At the vdW-DF-cx level, cubic barium titanate (space group Pm-3m, cubic) shows an electron effective mass of 0.56 m_e. In experiments on BaTiO3 (phase not stated), the electron mass is 10 m_e (smallest effective mass, slightly oxygen-deficient).